According to optPBE-vdW, V$_{N}$[0] (site 1 of 2) in Nb$_8$CN$_3$ (space group P$\bar{3}$m1) (calculated in a cell of 48 atoms) has a density of states within about 0.4 eV of the Fermi level of 0.531 states/eV per atom. At the HSE12s level, Ca2YCu4Ge4 (space group C2/m) shows a density of states within about 0.4 eV of the Fermi level of 0.350 states/eV per atom.